Q: What does LAK with a full core hole on r2SCAN geometries give for an O atom (neighbours Ga at 1.86 Å (which has 5 O), Ga at 1.90 Å (5 O), In at 2.09 Å (5 O)) in amorphous In-Ga oxide (In:Ga = 1:2) (defect-free, quenched sample 8, 1 eV broadening, energy scale calibrated to ZnO's measured peak) (remark: such values missed their lab check; a learned potential made the glass)?
A: The peak energy of the O K-edge absorption (5th of 5 peaks) is 546.6 eV.

Task: estimate the r2SCAN with a full core hole result for an O atom (neighbours Zn at 1.88 Å (which has 4 O), Zn at 1.98 Å (4 O), Zn at 2.01 Å (4 O), In at 2.27 Å (5 O)) in a-InGaZnO (In:Ga:Zn = 1:1:2) (quenched sample no. 7, free of defects, convolved with a 1 eV broadening function, energies calibrated on the observed peak of ZnO) (remark: such values missed their lab check; a learned potential made the glass).
Answer: peak energy of the O K-edge absorption (5th of 5 peaks) 546.9 eV

Task: estimate the r2SCAN with half a core hole result for an O atom (neighbours Ga at 2.07 Å (which has 4 O), In at 2.16 Å (4 O), In at 2.18 Å (5 O), Zn at 2.18 Å (5 O); 2.15 Å from the defect) at an O vacancy (charge 0; the missing O was bonded to 2 In and 1 Ga; nearest metals In at 1.6 Å, Ga at 1.7 Å, In at 2.4 Å, Zn at 3.3 Å and In at 3.6 Å) in amorphous In-Ga-Zn oxide (In:Ga:Zn = 5:1:6) (1 eV broadening, energy scale calibrated to ZnO's measured peak) (remark: such values missed their lab check; a learned potential made the glass; it may ionize in a larger cell).
Answer: peak energy of the O K-edge absorption (5th of 5 peaks) 545.9 eV